DFT results

Calculations on an In atom (bonded to 6 O; 3.74 Å from the defect) at an O vacancy (charge +2; the missing O was bonded to 1 In, 1 Ga and 2 Zn; nearest metals Zn at 2.2 Å, Zn at 2.4 Å, In at 2.4 Å, Ga at 3.0 Å and In at 3.6 Å) in amorphous form of InGaZnO4 with DFT-r2SCAN (remark: such values missed their lab check, which had only other elements; a learned potential made the glass; includes a lasting rearrangement of the glass; the sign means little, as η is near 1) yield a ¹¹⁵In quadrupolar coupling constant C_Q of 156 MHz and an asymmetry parameter η of the electric field gradient tensor of 0.98. With LAK on r2SCAN geometries, we obtain for an In atom (bonded to 4 O; to 5 O without the defect; 2.72 Å from the defect) at an O vacancy (charge +2; the missing O was bonded to 2 In and 1 Ga; nearest metals In at 2.1 Å, In at 2.7 Å, Ga at 3.0 Å, Ga at 3.1 Å and Ga at 3.2 Å) in amorphous oxide of In and Ga in the atomic ratio 1:1 (remark: such values missed their lab check, which had only other elements; a learned potential made the glass; includes a lasting rearrangement of the glass; the sign means little, as η is near 1) a ¹¹⁵In quadrupolar coupling constant C_Q of -240 MHz. Calculations on an In atom (bonded to 5 O at 2.07 to 2.16 Å) in amorphous In-Ga-Zn oxide (In:Ga:Zn = 3:1:1) (defect-free, quenched sample 2) with DFT-r2SCAN (remark: such values missed their lab check, which had only other elements; a learned potential made the glass) yield a ¹¹⁵In quadrupolar coupling constant C_Q of 302 MHz and an asymmetry parameter η of the electric field gradient tensor of 0.35. With DFT-r2SCAN, we obtain for an In atom (bonded to 6 O; 3.93 Å from the defect) at interstitial H (charge -1; as a hydroxyl; nearest metals Zn at 2.4 Å, Zn at 2.6 Å, Zn at 2.7 Å, Zn at 2.7 Å and Zn at 2.9 Å) in amorphous oxide of In and Zn in the atomic ratio 1:1 (remark: such values missed their lab check, which had only other elements; a learned potential made the glass; it may ionize in a larger cell; metals trap two of the electrons, and in HSE06 such forms are almost never as stable as charge +1; includes a lasting rearrangement of the glass) a ¹¹⁵In quadrupolar coupling constant C_Q of 218 MHz and an asymmetry parameter η of the electric field gradient tensor of 0.30.